Simulation summary

*CH3CH → *CH3C + *H over Ru(0001)
functional: harmonic transition-state theory on rev-vdW-DF2
remark: this method missed its lab check on barriers
log10 kf(200 °C) in s⁻¹: 13.0
log10 kf(300 °C) in s⁻¹: 13.1
log10 kf(400 °C) in s⁻¹: 13.1
log₁₀(k_−1/s⁻¹), reverse step, per site with θ = 1 for each reacting adsorbate, T = 300 °C: 5.8

hydrogen at an interstitial site near the junction of monoclinic-phase HfO2(001) and amorphous SiO2, site in a-SiO2 at 1.5 Å from interface no. 1, bound to 1 O in the +1 state and to 1 Si in the -1 state
functional: HSE06
remark: one site in one model; a metastable level; the H stays a proton, with its electrons on the stack's own atoms; this method missed its lab check; includes rebonding
offset ΔQ of the potential energy minima in the configuration coordinate diagram, 0/-1: 13.9 amu^½ Å

NH2-covered N-terminated ε-TaN(10-11) surface, periodic surface cell of 1.12 square nanometres
functional: r²SCAN+rVV10//rev-vdW-DF2
remark: not checked against measurements; the surface itself rearranges; at best metastable in rev-vdW-DF2; a forced packing, past saturation
average formation energy per adsorbate with respect to NH3 and H2 gases, 12.5 adsorbates/nm²: -0.71 eV

second intermediate in the aqueous cleavage of the Si-O bond of SiF2-O in the ring SiF2O(SiH2O)2 (a cluster model of strained SiO2) by HF2⁻, 3 further explicit waters, etchant at 1 mol/L, associative path; at this point: adduct
functional: ωB97M-V/SMD//B3LYP-D4
WBI of the Si–O bond to the leaving group: 0.52
intrinsic atomic orbital (IAO) charge on the Si center: 1.93 e
IAO atomic charge on the departing O atom: -1.01 e

amorphous SiO2 on β-Ga2O3(001), Ga atom (bonded to 4 O at 1.81 to 1.85 Å; 4.5 Å into the β-Ga2O3 from the interface) in a stack
functional: r²SCAN ΔSCF on HSE06 geometries
remark: atoms' shifts narrowly missed their lab check; one small model of the interface
Ga 2p photoemission peak shift on the binding-energy scale, measured from the mean position inside the β-Ga2O3: -0.26 eV

ZrIrSn [P-62c], r2SCAN structure
functional: LAK + Boltzmann transport with a constant mean free path
remark: the same calculation in r2SCAN missed its lab check; so anisotropic that a polycrystal's value can lie far from the mean
ordinary RH at 295 K (H ∥ a, low-field limit, negative if electron-like): -9.94 ×10⁻¹⁰ m³/C
ordinary Hall resistivity per unit field ρH/B at 295 K for weak B along c (negative for electron-like conduction): -22.4 ×10⁻¹⁰ m³/C
295 K ordinary Hall coeff. (low field, avg. over directions, − for electrons, + for holes): -14.1 ×10⁻¹⁰ m³/C

H_i near the a-HfO2/a-InGaZnO4 interface, depth of 5.4 Å in amorphous InGaZnO4 from interface 2, 1 O neighbor(s) in charge state +1, 1 O neighbor(s) in charge state -1
functional: TASK
remark: one site in one model; one charge is only metastable; the H stays a proton, with its electrons on the stack's own atoms; its depth differs with its charge; the same calculation in HSE06 missed its lab check
defect level (+1/0) above EV of a-InGaZnO4: 4.01 eV

SiOCH, modeled as methylated amorphous SiO2 with 2.8 Si-CH3 and 1.4 OH per nm², HfCl4 adsorbed on a full inhibitor layer of acetic acid (bound by AcOH + OH* → C2H3O2* + H2O; 0.7 per nm²), 1.45 nm² periodic slab model
functional: optB88-vdW//r²SCAN+rVV10
remark: not checked against measurements; one patch of a glass that a learned potential made; the slab may have a lower form
molecular ΔE_ads (negative for binding): -1.09 eV

amorphous In-Ga-Zn oxide (In:Ga:Zn = 2:1:3), H atom (neighbours Zn at 1.59 Å (which has 3 O), Zn at 1.65 Å (4 O); nearest O at 2.34 and 2.52 Å) at interstitial H (charge -1; as H on metal; nearest metals Zn at 1.6 Å, Zn at 1.7 Å, In at 2.9 Å, In at 3.1 Å and Zn at 3.3 Å)
functional: LAK on r²SCAN geometries
remark: such values missed their lab check, which had only other elements; a learned potential made the glass; usually not the lowest form at this charge
C_Q(²H): 0.079 MHz
asymmetry ηQ of the quadrupole coupling tensor: 0.37

TiSi2 [Fddd], boron trapped by the titanium vacancy
functional: RPBE on rescaled r²SCAN geometries
remark: not checked against measurements
log₁₀ cv for 50% B trapping at 100 °C (cv in vacancies per host atom): -4.7
log₁₀ cv for 50% B trapping at 400 °C (cv in vacancies per host atom): -3.0
log₁₀ cv for 50% B trapping at 800 °C (cv in vacancies per host atom): -2.1

gas-phase ion-pair dissociation e⁻ + SnFBr2 → SnFBr⁺ + Br⁻ + e⁻
functional: ωB97M-V//ωB97X-D3(BJ)
remark: not checked against measurements
thermodynamic threshold (T = 0 K): 8.08 eV

GaAs (F-43m) at a substitutional Mg doping level of 8.1×10²⁰ cm⁻³ (Ga-site dopant fraction x = 3.7%), periodic dopants in charge state q = 0, undoped lattice parameters from r2SCAN, w/o SOC
functional: HSE06 on r²SCAN geometries
remark: not checked against measurements
Fermi level penetration into the valence band (rigid bands of the pure host, same hole density): 0.255 eV
DOS(EF) of the pristine host under equivalent rigid-band hole doping: 5e+21 per eV per cm³

P21/c monoclinic phase of ZrO2 with La dopants on 6.25% of cation sites and Nb co-dopants on 6.25%, fully relaxed, single Zr28La2Nb2O64 SQS
functional: PBEsol
average clamped static dielectric constant: 22.7
minimum principal value of the static relative permittivity tensor at fixed strain: 18.1
intermediate principal value of the clamped static dielectric tensor: 23.8
greatest principal value of the static relative permittivity tensor at zero strain change: 26.1

interstitial H in amorphous InGaZnO4 of low density (5.53 g/cm³), 168-atom sample no. 7
functional: r²SCAN + transition-state theory
remark: a learned potential made the glass; the activation energy is too high, to judge by measurements
Ea(D) of the defect (q = +1, 100–400 °C): 1.12 eV
log10 of the pre-exponential factor of the diffusion coefficient in cm²/s, q = +1, from 100 to 400 °C: -1.2

isolated slab with 8 metal-atom layers built from bulk P21/c Hf0.5Zr0.5O2 in the (-111) orientation, alternating planes of hafnium and zirconium, uptake of 4 H2O per 44 Å² cell on each face
functional: r²SCAN+rVV10
remark: not checked against measurements; some molecules are loosely bound and turn easily; sensitive to the arrangement of H
distance between cation planes 1 and 2, counting from the side with the higher vacuum potential: 3.140 Å
distance between cation planes 2 and 3, counting from the side with the higher vacuum potential: 3.149 Å
distance between cation planes 3 and 4, counting from the side with the higher vacuum potential: 3.149 Å
distance between cation planes 4 and 5, counting from the side with the higher vacuum potential: 3.148 Å
distance between cation planes 5 and 6, counting from the side with the higher vacuum potential: 3.149 Å
distance between cation planes 6 and 7, counting from the side with the higher vacuum potential: 3.149 Å

gaseous BMe(NMe2)⁻, singlet, anion of: (dimethylamido)(methyl)boron
functional: ωB97X-D3(BJ)
remark: more diffuse functions might bind the anion more; the ion is at best metastable
center–ligand internuclear distance R(B–C): 1.619 Å
B–N distance: 1.438 Å
C–B–N angle: 113 °